Computed values

Crystal; System; Theory; Remark; Result
β-Si3N4(10-10) with NH2 and NH coverages of 4.5 and 4.5 nm⁻²; etch step (*N)3Si(NH2) + HCl(g) → (*N)3SiCl + NH3(g) (HCl replacing NH2), periodic slab with a lateral area of 1.32 nm²; r2SCAN+rVV10; the saddle covers only a later part of the step; ΔE_ZPE of the transition state vs. separated reactants 0.19 eV
amorphous-phase La2Si2O7; reaction Si-O + NH3 → Si-NH2 + H-O of one molecule with one Si-O bond, one 1.64 Å bond screened for low product energy, nearest neighbours 4 O for the attacked Si and 1 Si plus 2 La for the leaving O, whose remaining bonds lie 86° and 165° from this one; r2SCAN+rVV10; "a learned potential made the glass; other bonds change too; rough, as the saddle's unstable mode wasn't resolved"; ZPE(TS) − ZPE(free gas) − ZPE(empty glass) 0.12 eV
SiCO glass without hydrogen (carbon content 9 at.%, represented by Si42C10O64); reaction Si-O + HBr → Si-Br + H-O of one molecule with one Si-O bond, scissile bond of 1.65 Å chosen to give a low-energy transition structure, attacked Si center bearing 3 O and 1 C, departing O 2-fold coordinated by Si with a bond angle of 92°; r2SCAN+rVV10; "the glass is a bond-switching model; the highest of 2 saddles"; ZPE(TS) − ZPE(free gas) − ZPE(empty glass) 0.02 eV
bare Si(100), with buckled dimers (p(2×2)); etch step COF2(g) → COF (on 2 Si) + F (on 1 Si) (COF2 breaking its C-F bond), 1.18 nm² cell; r2SCAN+rVV10; the saddle covers only a later part of the step; ZPVE correction to the saddle-point energy relative to isolated reactants -0.01 eV